First-principles data

Crystal & Space group & Method & Lowest q = 0 optical phonon frequency ν$_{opt}$ (minus sign if imaginary) [1/cm] \\
\hline
HfGeO4 & I-4m2 & PET-OMat-S (machine-learned potential) & 134.5 \\